First-principles data

Calculations on three-coordinated fluorine next to titanium and lanthanum in polar-phase HfO2 with Δμ(O) set to −2 eV with r2SCAN (Freysoldt) (remark: Fermi level 2 eV below the conduction edge) yield a defect formation energy of 0.732 eV.